Calculated properties

Hf2TiMoO8 (P2, No. 3) by DFT (PBEsol) -> average Mo-site bond length (6 nearest neighbors) 2.006 Å